Computed values

Al1 Fe2 Mn1 (F-43m); rMS-RPBEl; DOS within ~0.4 eV of EF: 1.123 states/eV per atom; spin polarization around the Fermi energy: 8.34 %; maximum spin magnetic moment on a single atom: 3.092 μB
Al1 Ga4 La1(110) surface (Cmcm), thickness t = 4.3 Å; HSE06; calculated bandgap: 0.00 eV
bismuth diselenide (C2/m), 2D form, 1-layer-thick film; HSEsol+SOC; calculated bandgap: 1.35 eV
Pd3 Pt1 Te8 (C2/m), neutral interstitial Pd (Pd(i)), 36-atom simulation cell; PBEsol; DOS within ~0.4 eV of EF: 0.463 states/eV per atom
BaReF6 (R-3m); SevenNet-0 (machine-learned potential); Voigt–Reuss–Hill shear modulus: 11.07 GPa; Hill Young's modulus EH: 30.85 GPa; elastic tensor component C11: 59.33 GPa; elastic tensor component C12: 44.41 GPa; elastic tensor component C13: 36.81 GPa; elastic tensor component C33: 81.10 GPa
As2 Cu3 K1 Rb2 (R-3m), neutral Cu on the As site (Cu(As)), 32-atom simulation cell; r2SCAN; average outward displacement of the defect's nearest neighbors: 0.073 Å; max. displacement of host atoms: 0.585 Å
Br5 Na2 Tl3, slab model of the (100) surface, thickness t ≈ 13 Å (ordered-cell indices); PBEsol; ionization potential (IP): 5.62 eV
Fe2 Ni1 Pt1 (I4/mmm), Ru at the Fe position (Ru(Fe)), 1/16 substitution; r2SCAN; substitution energy E_sub: 0.72 eV